Simulation summary

Boltzmann equation in PET-OMat, on a structure that the potential relaxed and DFT didn't gives Nb₂V₁₀Au₃Hg intermetallic (space group Pmmm) (temperature: 300) (remark: without scattering by electrons or spins; metallic, and in good metals electrons carry most of the heat; the lattice part leaves out scattering by electrons, so may be too high) a MLIP-based phonon thermal conductivity in the b direction at room temperature from Boltzmann transport theory of 8.26 W/(m·K) and a lattice thermal conductivity along [001] at room temperature obtained by solving the BTE with MLIP force constants of 8.91 W/(m·K).

Boltzmann equation in PET-OMat, on a structure that the potential relaxed and DFT didn't predicts that Ti₂Co₃CuGa₂ intermetallic (space group P4₂/mcm) (temperature: 300) (remark: without scattering by electrons or spins; metallic, and in good metals electrons carry most of the heat; the lattice part leaves out scattering by electrons, so may be too high) has a MLIP-based phonon thermal conductivity in the b direction at room temperature from Boltzmann transport theory of 9.64 W/(m·K) and a lattice thermal conductivity along [001] at room temperature obtained by solving the BTE with MLIP force constants of 11.25 W/(m·K).